Calculated properties

[MS-B86bl] Zr3Ir6FeCo2 (C2/m) (remark: not the ground state; doubtful: it includes the strain energy of another functional's geometry): mixing enthalpy with respect to P4/mmm ZrIr2Co and P4/mmm ZrIr2Fe = -6.182 meV per atom